DFT results

[scalar-relativistic r2SCAN] isolated system of one neutral silicon atom and one neutral titanium atom, energies in the center-of-mass system, collision at zero impact parameter, lowest state found (remark: not checked against measurements; r2SCAN's free Ti atom has a configuration that isn't the lowest in CCSD(T)): distance of closest approach (at 1 eV) = 1.703 Å, distance of closest approach (at 3 eV) = 1.604 Å, distance of closest approach (at 10 eV) = 1.410 Å, distance of closest approach (at 30 eV) = 1.177 Å, distance of closest approach (at 100 eV) = 0.925 Å
[scalar-relativistic Hartree-Fock] an isolated pair of neutral V and Zn atoms, lowest electronic state found, head-on collision, by centre-of-mass energy (remark: not checked against measurements): distance of closest approach (at 1000 eV) = 0.523 Å, distance of closest approach (at 3000 eV) = 0.3648 Å
[scalar-relativistic ωB97M-V] isolated system of one neutral rubidium atom and one neutral technetium atom, energies in the center-of-mass system, collision at zero impact parameter, lowest state found (remark: not checked against measurements): distance of closest approach (at 1000 eV) = 0.650 Å, distance of closest approach (at 3000 eV) = 0.4649 Å
[scalar-relativistic PBE0] an isolated pair of neutral Ne and V atoms, lowest electronic state found, head-on collision, by centre-of-mass energy (remark: not checked against measurements): distance of closest approach (at 1000 eV) = 0.4001 Å, distance of closest approach (at 3000 eV) = 0.2473 Å
[scalar-relativistic Hartree-Fock] isolated system of one neutral magnesium atom and one neutral aluminum atom, energies in the center-of-mass system, collision at zero impact parameter, lowest state found (remark: not checked against measurements): distance of closest approach (at 1 eV) = 2.267 Å, distance of closest approach (at 3 eV) = 1.930 Å, distance of closest approach (at 10 eV) = 1.503 Å, distance of closest approach (at 30 eV) = 1.109 Å, distance of closest approach (at 100 eV) = 0.803 Å, distance of closest approach (at 300 eV) = 0.590 Å
[scalar-relativistic Hartree-Fock] isolated system of one neutral potassium atom and one neutral germanium atom, energies in the center-of-mass system, collision at zero impact parameter, lowest state found (remark: not checked against measurements): distance of closest approach (at 1000 eV) = 0.523 Å, distance of closest approach (at 3000 eV) = 0.3516 Å
[scalar-relativistic Hartree-Fock] isolated system of one neutral argon atom and one neutral germanium atom, energies in the center-of-mass system, collision at zero impact parameter, lowest state found (remark: not checked against measurements): distance of closest approach (at 1 eV) = 2.304 Å, distance of closest approach (at 3 eV) = 1.958 Å, distance of closest approach (at 10 eV) = 1.610 Å, distance of closest approach (at 30 eV) = 1.320 Å, distance of closest approach (at 100 eV) = 1.008 Å, distance of closest approach (at 300 eV) = 0.738 Å
[scalar-relativistic ωB97M-V] isolated system of one neutral argon atom and one neutral silver atom, energies in the center-of-mass system, collision at zero impact parameter, lowest state found (remark: not checked against measurements): distance of closest approach (at 1 eV) = 2.230 Å, distance of closest approach (at 3 eV) = 1.931 Å, distance of closest approach (at 10 eV) = 1.624 Å, distance of closest approach (at 30 eV) = 1.348 Å, distance of closest approach (at 100 eV) = 1.047 Å, distance of closest approach (at 300 eV) = 0.810 Å
[scalar-relativistic CCSD(T)] isolated system of one neutral zinc atom and one neutral indium atom, energies in the center-of-mass system, collision at zero impact parameter, lowest state found (remark: not checked against measurements): distance of closest approach (at 1 eV) = 2.158 Å, distance of closest approach (at 3 eV) = 1.935 Å, distance of closest approach (at 10 eV) = 1.651 Å, distance of closest approach (at 30 eV) = 1.384 Å, distance of closest approach (at 100 eV) = 1.113 Å, distance of closest approach (at 300 eV) = 0.874 Å
[scalar-relativistic LDA] an isolated pair of neutral As and I atoms, lowest electronic state found, head-on collision, by centre-of-mass energy (remark: not checked against measurements): distance of closest approach (at 1 eV) = 1.910 Å, distance of closest approach (at 3 eV) = 1.837 Å, distance of closest approach (at 10 eV) = 1.675 Å, distance of closest approach (at 30 eV) = 1.455 Å, distance of closest approach (at 100 eV) = 1.164 Å, distance of closest approach (at 300 eV) = 0.911 Å
[scalar-relativistic Hartree-Fock] isolated system of one neutral cesium atom and one neutral gold atom, energies in the center-of-mass system, collision at zero impact parameter, lowest state found (remark: not checked against measurements): distance of closest approach (at 1 eV) = 2.380 Å, distance of closest approach (at 3 eV) = 2.174 Å, distance of closest approach (at 10 eV) = 1.873 Å, distance of closest approach (at 30 eV) = 1.592 Å, distance of closest approach (at 100 eV) = 1.296 Å, distance of closest approach (at 300 eV) = 1.044 Å
[scalar-relativistic PBE0] isolated system of one neutral bromine atom and one neutral mercury atom, energies in the center-of-mass system, collision at zero impact parameter, lowest state found (remark: not checked against measurements): distance of closest approach (at 1 eV) = 2.044 Å, distance of closest approach (at 3 eV) = 1.916 Å, distance of closest approach (at 10 eV) = 1.706 Å, distance of closest approach (at 30 eV) = 1.468 Å, distance of closest approach (at 100 eV) = 1.191 Å, distance of closest approach (at 300 eV) = 0.950 Å